Computed values

At the ωB97M-V//ωB97X-D3(BJ) level, the neutral Cl loss channel in DEA to gaseous BCl(NH$_{3}$) leaving B(NH$_{3}$)⁻ as a loosely bound complex (remark: not checked against measurements) shows a thermochemical threshold energy at 0 K of 1.25 eV.